Sc4O4SeS2 [#7] was studied in r2SCAN, where its bulk modulus equals 110 GPa.
Bi2SnSe4 [#160] was studied in r2SCAN+rVV10, where its bulk modulus equals 33 GPa.
CuAu2AsTe4 [I-42m] was studied in r2SCAN+rVV10, where its bulk modulus equals 60 GPa.
Sr3Ni7N4 [Immm] was studied in PBEsol, where its bulk modulus equals 115 GPa.
Within r2SCAN, MgTaRh2 [I4/mmm] is found to have a bulk modulus of 204 GPa.
ZrIr3Si2 [#12] was studied in r2SCAN+rVV10, where its bulk modulus equals 250 GPa.
Within r2SCAN+rVV10, LiAgHgI4 [#82] is found to have a bulk modulus of 17 GPa.
CoRuF6 [#148] was studied in r2SCAN, where its bulk modulus equals 34 GPa.
half-Heusler lithium zinc arsenide [#216] was studied in r2SCAN+rVV10, where its bulk modulus equals 63 GPa.
Within r2SCAN, SrAu5Cd [#119] (without spin polarization) is found to have a bulk modulus of 98 GPa.
Within r2SCAN, Fe8Si [#139] is found to have a bulk modulus of 157 GPa.
defect chalcopyrite zinc aluminum telluride was studied in r2SCAN+rVV10, where its bulk modulus equals 37 GPa.
L12 FeNi3 was studied in r2SCAN, where its bulk modulus equals 210 GPa.
Th5Ge4S [#87] was studied in r2SCAN, where its bulk modulus equals 95 GPa.
Within r2SCAN, MnPd5S [#123] is found to have a bulk modulus of 156 GPa.
Fe6Zn2C [#123] was studied in r2SCAN, where its bulk modulus equals 159 GPa.